zinc-blende GeSi (space group F-43m), Re on Ge's site, ordered model, charge -1 / GGA-PBEsol / isotropic on-site force constant of Re: 22.2 eV/Å²